Calculations on an O atom (bonded to 3 In and 1 Zn; 2.56 Å from the defect) at an O vacancy holding one H (charge -1; as H on metal; the missing O was bonded to 2 In and 1 Ga; nearest metals Zn at 1.5 Å, In at 1.9 Å, Zn at 2.1 Å, Zn at 2.6 Å and Ga at 3.0 Å) in a-InGaZnO₄ cooled at a rate of 270 × 10¹² K/s with LAK on r2SCAN geometries (remark: such values missed their lab check; a learned potential made the glass; metals trap two of the electrons, and in HSE06 such forms are almost never as stable as charge +1; includes a lasting rearrangement of the glass) yield a ¹⁷O quadrupole coupling constant (C_Q) of 1.41 MHz.